Simulation summary

gaseous bis(trimethylsilyl)tellurium (Te(SiMe3)2), Te atom (bonded to 2 Si), gas phase, single molecule by HSE06 ΔSCF on r²SCAN+rVV10 geometries (remark: its lab check passed, but lacked some of these elements) => core-level Te 3d5/2 binding-energy shift (relative to Te bonded to 2 C in gaseous TeEt2) -0.84 eV